Calculated properties

| crystal | symmetry | functional | strong optical absorption onset E_onset at 10 μm⁻¹ [eV] | reflectivity at 589 nm [%] | RI at 589 nm | extinction coefficient k at 589 nm | RI at 193 nm | extinction coefficient k at 193 nm |
|---|---|---|---|---|---|---|---|---|
| Lu2S3 | #166 | r2SCAN+D3(BJ) | 3.293 | 19.92 | 2.612 | 0.000 | 2.207 | 1.500 |
| Sr2SnBr8 | C2/m | HSE06 hybrid DFT | 3.667 | 12.30 | 2.078 | 0.056 | 2.484 | 0.605 |
| Cd3Ga3Si2SbO14 | #150 | LAK | 4.652 | 8.823 | 1.845 | 0.000 | 1.976 | 0.388 |
| Al3InP4S12Se4 | P1 | LAK | 3.713 | 17.66 | 2.450 | 0.000 | 2.190 | 1.339 |